We ran HSE06 on a Si dangling bond (backed by two Si and one Ge, a model of the Pb1 centre) with added H near the interface of SiO2/Si0.5Ge0.5(001) strained to Si (1.0 Å from interface 1 on the Si0.5Ge0.5 side) (remark: one site in one model; shallow levels aren't counted; a lower structure may be missing) and found that its q (E_VBM ≤ EF ≤ E_CBM, Si0.5Ge0.5) is 0.00 e.